tetragonal FeCo2Ge [P4/mmm, tetragonal] was studied in LDA (remark: doubtful: it includes the strain energy of another functional's geometry), where its energy relative to the composition-weighted average of Fe3Ge and Co3Ge in their Pm-3m forms equals -36.15 meV per atom.